First-principles data

MgHg$_{2}$Te$_{3}$ in Imm2 was studied in r2SCAN, where its min. optical phonon freq. at Γ (imag. as negative) equals 21.34 cm⁻¹.
Within optB88-vdW, 4H-stannic selenide is found to have a min. optical phonon freq. at Γ (imag. as negative) of 22.56 cm⁻¹.